Calculated properties

Task: estimate the HISS result for LiYSTe (P3m1).
Answer: Debye temperature from elastic constants 241.7 K